ScTiSi (space group #129), (001)-oriented surface, 14.3 Å thick / r²SCAN / mean distance to the nearest neighbour 2.732 Å / distance between the film's outermost nuclei 12.06 Å / shortest distance between two atoms 2.691 Å
InGa₂AlO₆ (space group #15), (100)-oriented surface, 9.3 Å thick / HSE06 / mean distance to the nearest neighbour 1.847 Å / distance between the film's outermost nuclei 7.200 Å / shortest distance between two atoms 1.792 Å
Mg₈In₃ (space group #12), (100)-oriented surface, 9.6 Å thick / r²SCAN / mean distance to the nearest neighbour 3.049 Å / distance between the film's outermost nuclei 8.570 Å / shortest distance between two atoms 2.999 Å
CsKO (space group #12), (001)-oriented surface, 6.8 Å thick / PBEsol / mean distance to the nearest neighbour 2.595 Å / distance between the film's outermost nuclei 5.985 Å / shortest distance between two atoms 2.555 Å
Sr₂Ni₄GeSi (space group #164), (101̄0)-oriented surface, 10.5 Å thick / r²SCAN / mean distance to the nearest neighbour 2.476 Å / distance between the film's outermost nuclei 9.236 Å / shortest distance between two atoms 2.302 Å
BaCrS₂ (space group #129), (001)-oriented surface, 9.0 Å thick / r²SCAN / mean distance to the nearest neighbour 2.631 Å / distance between the film's outermost nuclei 6.365 Å / shortest distance between two atoms 2.399 Å
RbKAg₂Te₂ (space group #164), (112̄0)-oriented surface, 11.8 Å thick / HSE06 / mean distance to the nearest neighbour 2.964 Å / distance between the film's outermost nuclei 10.01 Å / shortest distance between two atoms 2.632 Å
CoMnS₃ (space group #11), (010)-oriented surface, 8.2 Å thick / PBEsol (remark: doubtful) / mean distance to the nearest neighbour 2.145 Å / distance between the film's outermost nuclei 6.954 Å / shortest distance between two atoms 2.068 Å